First-principles data

Within PBEsol, MnNi3F8 (space group P2/m, monoclinic) (-1.6% biaxial strain in the (001) plane) is found to have a magnetic moment per atom of 0.25 μB/atom. Within PBEsol, ZrWO5 (space group I4mm, tetragonal) (at 6 GPa) is found to have a cell volume per atom of 18.6 Å^3/atom. Within PET-OMat-S (machine-learned potential), GeSi5C6 (space group P31m, trigonal) (+0.5% biaxial strain in the (10-10) plane) is found to have a ΔE vs. the undeformed cell of 0.887 meV atom⁻¹ and an average in-plane normal stress (+ tensile, − compressive) of 2.582 GPa. Within SCAN, LaB2 (space group I4/mmm) (on the lattice of LaC2) is found to have a DOS within ~0.2 eV of E_F of 0.410 states/eV per atom and a Fermi velocity averaged over the Fermi surface of 7.144 10⁵ m/s. Within PBEsol, aluminum tantalate (AlTaO4) (space group P21, monoclinic) is found to have an E_f of -2.95 eV/atom. Within revTPSS, Al4SbAs3 (space group P-43m) is found to have a calculated E_gap of 0.77 eV. Within PBE, W3Ru2Si10 (space group C2/m, monoclinic) is found to have a DOS within ~0.4 eV of E_F of 0.215 states/eV per atom. AlB3N4 (space group P-4m2, tetragonal) (+3% biaxial strain in the (110) plane, other dimensions held) was studied in r2SCAN, where its reciprocal of the direction-averaged inverse hole effective mass equals 0.731 m₀, its ΔE vs. the undeformed cell equals 28.68 meV atom⁻¹ and its average in-plane normal stress (+ tensile, − compressive) equals 21.46 GPa.